ωB97M-V without VV10//ωB97X-D3(BJ) gives gaseous GeCl4(PMe3) (name: tetrachloro(trimethylphosphine)germanium) (remark: not checked against measurements) an isotropic static electronic polarizability of 22.5 Å^3.